First-principles data

At the RPBE level, Sc5MgIn3 (space group P63/mcm) (compare: elements) shows a V_RPBE of 23.80 Å³ per atom, a RPBE formation energy of -0.349 eV atom⁻¹ and a maximum local magnetic moment (RPBE) of 0.13 μB.

According to HSE06, FeGa11Se30 (space group P1) has a computed electronic band gap of 1.5 eV.

According to r2SCAN, HfCo2Si2 (space group I4/mmm) has a computed electronic band gap of 0.0 eV.

At the r2SCAN level, U3Pt3Sb4 (space group I-43d) shows a formation energy of -0.9 eV atom⁻¹.